Calculated properties

We ran PBEsol + non-self-consistent spin-orbit coupling on rescaled r2SCAN geometries on a freestanding 1.38-nm-thick (010)-oriented thin film of orthorhombic PdSi (space group Pnma, No. 62) (8-layer slab at 300 K, current in the [001] direction) (remark: not checked against measurements) and found that its width-normalised ballistic conductance for a chemical potential shift of -0.2 eV is 4.66 G₀/nm, its width-normalised ballistic conductance for a chemical potential shift of -0.1 eV is 5.24 G₀/nm, its width-normalised ballistic conductance for a chemical potential shift of +0.1 eV is 5.86 G₀/nm and its width-normalised ballistic conductance for a chemical potential shift of +0.2 eV is 6.37 G₀/nm. We ran r2SCAN meta-GGA on GaSb (F-43m) with 6.25% of the Ga atoms replaced by Mg (1.1×10²¹ cm⁻³) (charge-neutral periodic doping, cell fixed to the undoped r2SCAN+rVV10 lattice, dopant site symmetry -43m) (remark: not checked against measurements) and found that its mean NN distance dNN of Mg is 2.725 Å, its shift of Mg away from its nominal lattice site is 0.00 Å and its mean undoped-host bond length at the substitution site is 2.643 Å. When cubic Ru (space group Fm-3m, No. 225) (uniaxial strain εzz, z ⊥ (100), εxx = εyy = εxy = 0) is calculated with r2SCAN meta-GGA (remark: run without spin, though a magnetic state lies lower at the highest stress; past the first instability in r2SCAN), the interatomic distance for the most elongated Ru–Ru neighbor pair under 9% tensile strain is 2.799 Å, the interatomic distance for the most elongated Ru–Ru neighbor pair under 12% tensile strain is 2.841 Å, the interatomic distance for the most elongated Ru–Ru neighbor pair under 15% tensile strain is 2.884 Å, the interatomic distance for the most elongated Ru–Ru neighbor pair under 18% tensile strain is 2.927 Å, the interatomic distance for the most elongated Ru–Ru neighbor pair under 21% tensile strain is 2.971 Å and the interatomic distance for the most elongated Ru–Ru neighbor pair under 24% tensile strain is 3.015 Å. When an O atom (bonded to 2 Si at 1.59 to 1.60 Å with an angle of 155°; 2.5 Å from the defect's centre; 2.1 Å into the amorphous SiO2 from the interface) at interstitial H (charge -1; 4.1 Å into the amorphous SiO2 from the interface) in a stack of m-HfO2(001)/a-SiO2 heterostructure is calculated with PBEsol ΔSCF on HSE06 geometries (remark: atoms' shifts narrowly missed their lab check; one small model of the interface), the change in the same atom's O 1s binding energy on introducing the defect is -0.49 eV, the O 1s chemical shift due to initial-state effects, relative to the same atom in the defect-free system is -0.41 eV and the screening part of the defect-induced O 1s core-level shift (same atom, with vs. without the defect) is -0.08 eV. We ran r2SCAN meta-GGA on diffusion of the pair of substitutional Ti and a vacancy on Ni sites along the Σ5 (310)[001] symmetric tilt grain boundary in CsCl-type NiAl (remark: not checked against measurements) and found that its defect segregation energy with respect to bulk NiAl (negative = bound) is -2.04 eV. We ran rev-vdW-DF2 on the band of the Ge-H stretch of GeH bonded to Ge and two Si (one mode per cell) at the reacting site after the step SiH2* → SiH* + H* (bridging neighbouring atoms of two dimers in one row (Ge and Ge)) on otherwise clean Si(001)-2×1, with its top layer of Ge (2.4 nm² cell) (remark: the product may have lower forms) and found that its harmonic vibrational frequency is 1966 cm^-1. When the gas-phase dissociation MgCp2(OH2) → MgCp(OH2) + Cp is calculated with ωB97M-V//ωB97X-D3(BJ) (remark: not checked against measurements), the bond dissociation energy at 0 K is 3.51 eV. We ran HSE06 ΔSCF on r2SCAN+rVV10 geometries on a C atom (in C12H10Co2O6; bonded to H, 2 C and 2 Co) of reacted dicobalt hexacarbonyl tert-butylacetylene (rearranged) on clean (10-10) surface of AlN (areal coverage of 0.59 per square nanometer) (remark: not checked against measurements; other products may be lower; less sure, as electrons probably drifted into a level that the hole pulls down) and found that its core-level C 1s binding-energy shift (relative to C bonded to H, C and 2 Co in gaseous CCTBA) is 0.26 eV. When the gas-phase dissociative ionization e⁻ + Ru(NH2)(hfac)(CO)2 → Ru(NH2)(CO)2 + hfac⁺ (rearranged) + 2 e⁻ (hfac: hexafluoroacetylacetonato) is calculated with PBE0-D3(BJ)//ωB97X-D3(BJ) (remark: not checked against measurements), the 0 K thermochemical limit for the reaction is 13.58 eV. When an N dangling bond backed by three Ga, with the N replaced by S, near the Si3N4/polar GaN interfaces (1.1 Å inside GaN from interface 2, Si3N4/GaN on the (000-1) N face) is calculated with r2SCAN meta-GGA (remark: one site in one model; shallow levels aren't counted), the defect charge q stable over the whole GaN bandgap is 0.00 e. When Be migration by the interstitial mechanism in Ni2Si (space group Pnma) (axes b < a < c) is calculated with r2SCAN meta-GGA, the net atomic charge of Be from Bader analysis, lowest-energy state is 1.57 e, the Be magnetic moment in the lowest-energy configuration is 0 Bohr magnetons, the defect-induced volume change upon relaxation, lowest-energy state is 11.7 Å³, the minimum Be-Ni distance in the ground state is 1.94 Å and the minimum Be-Si distance in the ground state is 2.30 Å. When the band of the Ga-O stretch of OH bonded to Ga (5 modes per cell) at the reacting site before the step O-H* + MoO2Cl2 → O-MoO2Cl* + HCl on OH/H-terminated GaAs(110) (one OH on each surface Ga, one H on each surface As) (A_cell = 1.4 nm²) is calculated with rev-vdW-DF2, the avg. bond length (stretching bonds) is 1.837 Å. We ran r2SCAN+rVV10 on the reaction Zn-O + CH3OH → Zn-OCH3 + H-O of one molecule with one Zn-O bond in Zn2SiO4 (amorphous) (at one 3.34 Å bond picked for a low transition state, with the attacked Zn bonded to 3 O, and the leaving O to 1 Si and 2 Zn at angles of 65°, 113° and 139° to the bond, in the product) (remark: a learned potential made the glass; other bonds change too; the molecule splits at another bond first; the attacked bond doesn't fully break) and found that its d(Zn–O) between the attacked and leaving atoms is 3.20 Å, its Zn···O separation of the attacked centre and the guest molecule's O is 1.96 Å, its distance between the O of the molecule and the transferred H is 2.54 Å and its O···H distance (leaving atom to transferred atom) is 1.02 Å. We ran binary-encounter-Bethe (BEB) theory on G0W0 levels//ωB97X-D3(BJ) on gaseous disilazane (remark: not checked against measurements) and found that its total electron-impact ionization cross section at 12 eV is 0.236 Å², its total electron-impact ionization cross section at 15 eV is 1.58 Å², its total electron-impact ionization cross section at 20 eV is 4.41 Å², its total electron-impact ionization cross section at 30 eV is 8.25 Å², its total electron-impact ionization cross section at 50 eV is 10.9 Å² and its total electron-impact ionization cross section at 70 eV is 11.1 Å². We ran HISS on an iridium atom occupying a titanium lattice site (IrTi) in rutile TiO2 (M_tot = 2 μ_B at q = +1, M_tot = 1 μ_B at q = 0) (remark: depends on the cell's size; the host also self-traps holes; such values missed their lab check) and found that its spectral width of the emission at T = 0 K (h⁺ capture, initial q = 0) is 0.56 eV. When the reactant complex of the gas-phase ligand exchange SiH(CH3)2(N(CH3)2) + AlH3 → SiH2(CH3)(N(CH3)2) + AlH2(CH3) (singlet) is calculated with ωB97X-D3(BJ), the r(Si–C) of the scissile bond is 1.85 Å, the Si-C MBO (bond broken on reaction) is 1.17, the r(Al–H) of the scissile bond is 1.61 Å, the Al-H MBO (bond broken on reaction) is 0.94, the Si–H distance (bond formed in the reaction) is 3.25 Å and the Mayer bond order for the silicon–hydrogen bond established in the course of the reaction is 0.00. We ran HSE06 hybrid DFT on interstitial H in a non-crystalline Al-Sn-Zn mixed oxide (Al:Sn:Zn = 1:2:4 by moles of metal) (3-site average, 1 Sn around the site) (remark: a learned potential made the glass; not checked against measurements; a larger cell would probably lower r2SCAN's barrier at some sites) and found that its minimum one-step migration barrier of H from a metal cation to a lattice oxygen, giving OH, in the -1 charge state is 0.78 eV. We ran r2SCAN+rVV10 on an isolated Zn atom on pristine W2N(001) (tetragonal, prototype β-Mo2N) (remark: this method missed its lab check on metal adatoms; the slab's magnetism may be an artefact; the surface is metastable, as it has a lower form) and found that its atomic adsorption energy with respect to the isolated atom (negative means binding) is -2.108 eV. We ran r2SCAN on HSE06 geometries on a silicon–oxygen defect pair (Si(Zr)–O(i)) in baddeleyite (ZrO2) (charge -1, spin 1/2, about C1 symmetry, nucleus: Zr with 7 O at 2.08 to 2.21 Å, 3.28 Å from the atom with the most spin) (remark: this charge is never the stable one) and found that its ⁹¹Zr nuclear quadrupole coupling constant (NQCC) is 32.3 MHz and its atomic spin population (Voronoi partitioning) is 0.000 electrons. We ran r2SCAN meta-GGA on a phosphorus atom occupying an oxygen lattice site (PO) in macedonite (PbTiO3) (Wyckoff 2c, CN = 2 (Ti), d_avg = 1.97 Å) and found that its QTAIM charge of the P atom with the defect in the +7 charge state is 3.27 e, its QTAIM charge of the P atom with the defect in the +6 charge state is 2.91 e, its QTAIM charge of the P atom with the defect in the +5 charge state is 2.37 e and its QTAIM charge of the P atom with the defect in the -1 charge state is -1.08 e. We ran ωB97M-V//ωB97X-D3(BJ) on the homogeneous gas reaction in which Co(CO)2(NO) oxidatively adds HBr to afford CoHBr(CO)2(NO) (remark: this method missed its lab check on transition metals' reaction enthalpies; spin-contaminated; the path may end in a higher isomer of the product) and found that its enthalpy change from reactants to products at 298 K is -44.6 kJ mol⁻¹, its ΔGr at 1 bar and 100 °C is 12.1 kJ mol⁻¹, its ΔGr at 1 bar and 200 °C is 27.9 kJ mol⁻¹, its ΔGr at 1 bar and 300 °C is 43.7 kJ mol⁻¹ and its ΔGr at 1 bar and 400 °C is 59.4 kJ mol⁻¹. When In on Ga's site next to Zr on Ga's site in β-Ga2O3 (space group C2/m) (charge +1, on the Ga site with 6 O at 1.94 to 2.07 Å, atom: Zr with 6 O at 2.02 to 2.19 Å, part of the defect) is calculated with r2SCAN meta-GGA, the QTAIM atomic charge of Zr in the ground state is 2.67 e. We ran r2SCAN meta-GGA on cubic GaN (space group F-43m, No. 216) (sheared along [1-10] on (111), cell otherwise free to relax) and found that its true shear stress at a shear strain of 38.5% is 18.1 GPa and its true shear stress at a shear strain of 42% is 16.6 GPa. We ran r2SCAN+rVV10 on a rhenium atom occupying an antimony lattice site (ReSb) in orthorhombic Sb2S3 (Wyckoff 4c, CN = 6 (S), d_avg = 2.84 Å) (remark: this charge state isn't settled) and found that its distance between Re and its nearest neighbor S in the +1 charge state is 2.25 Å, its displacement of Re from the lattice site in charge state +1 is 0.49 Å, its distance between Re and its nearest neighbor S in the 0 charge state is 2.42 Å, its displacement of Re from the lattice site in charge state 0 is 0.11 Å, its distance between Re and its nearest neighbor S in the -1 charge state is 2.39 Å and its displacement of Re from the lattice site in charge state -1 is 0.12 Å.